cubic perovskite TlCdF3: theory against experiment

### Bulk modulus
| source | value | notes |
|---|---|---|
| r2SCAN | 70 GPa | calculated |
| lab | 60.93 GPa | perovskite (cubic), 298 K, adiabatic, Brillouin scattering |
| lab | 59.93 GPa | perovskite (cubic), 298 K, adiabatic, ultrasonic pulse |
| lab | 60.9 GPa | adiabatic |

### Density
| source | value | notes |
|---|---|---|
| r2SCAN | 7.24 g/cm³ | calculated |
| PBE | 6.86 g/cm³ | calculated |
| rev-vdW-DF2 | 7.11 g/cm³ | calculated |
| HSE06 | 7.05 g/cm³ | calculated |
| HSEsol | 7.38 g/cm³ | calculated |
| r²SCAN+rVV10 | 7.37 g/cm³ | calculated |
| lab | 7.309 g/cm³ | perovskite (cubic), 298 K, X-ray |

### Shear modulus
| source | value | notes |
|---|---|---|
| r2SCAN | 23 GPa | calculated |
| lab | 22.53 GPa | cubic perovskite, 298 K, Hill average of single-crystal elastic constants, ultrasonic pulse |
| lab | 22.8 GPa | - |